At the rev-vdW-DF2 level, a single Ag adatom on bare TiN(111), ending in Ti (remark: the program warned about an electronic state) shows a closest Ti separation at the diffusion saddle point (lowest-barrier hop) of 2.66 Å, a height above the topmost atom of the clean surface at the saddle point of the lowest-barrier hop of 2.16 Å, a Bader charge at the saddle point of the lowest-barrier hop of -0.60 e and a magnitude of the adatom's Hirshfeld spin moment at the transition state of the lowest-barrier hop of 0.07 Bohr magnetons.
According to GGA-PBEsol, a copper adatom on titanium (0001) (remark: the program warned about an electronic state) has a minimum adatom–Ti distance in the ground-state adsorption geometry of 2.51 Å, an adatom z coordinate at its ground-state site, with the clean surface's topmost atom at z = 0 of 1.80 Å and an absolute value of the Hirshfeld-projected spin moment on the adatom, most stable site of 0.02 Bohr magnetons.
According to GGA-PBEsol, the Cu monomer on a monolayer of Ti strained pseudomorphically to Ta(110) (remark: the added element's arrangement is assumed) has a minimum adatom–Ti distance in the ground-state adsorption geometry of 2.52 Å, an adatom z coordinate at its ground-state site, with the clean surface's topmost atom at z = 0 of 1.78 Å, a Bader charge in the ground-state adsorption site of -0.73 e and an absolute value of the Hirshfeld-projected spin moment on the adatom, most stable site of 0.06 Bohr magnetons.